Calculated properties

## Zn₃BeSTe₃ in R3m, No. 160
PBEsol results
θD from elastic constants: 267.8 K

## Ga₃NiMg₂ in Pmm2, No. 25
r2SCAN results
formation enthalpy: -0.19 eV per atom